{"formula": "Bi₂Te₃", "sg": "R-3m", "case": "-0.5% biaxial strain in the (0001) plane", "xc": "CHGNet 0.3.0+D3(BJ) (machine-learned potential)", "energy relative to the unstrained cell [meV/atom]": 0.152, "mean in-plane stress, positive in tension [GPa]": -0.149}
{"formula": "ordered Hf₀.₇₅Ti₀.₂₅N", "sg": "Pmm2", "case": "-0.75% uniaxial strain along [001]", "xc": "PET-OMat-S (machine-learned potential)", "energy relative to the unstrained cell [meV/atom]": 0.878, "uniaxial stress, positive in tension [GPa]": -3.227}
{"formula": "HfO₂", "sg": "P3₁21", "case": "+4.5% shear strain between [11-20] and [1-100]", "xc": "PET-MAD-S 1.6 (machine-learned potential)", "energy relative to the unstrained cell [meV/atom]": 9.793, "shear stress [GPa]": 0.527}
{"formula": "SnRuSr₂O₆", "sg": "I4/m", "case": "+0.5% biaxial strain in the (100) plane", "xc": "MACE-MPA-0 (machine-learned potential)", "remark": "not the ground state", "energy relative to the unstrained cell [meV/atom]": 0.477, "mean in-plane stress, positive in tension [GPa]": 1.155}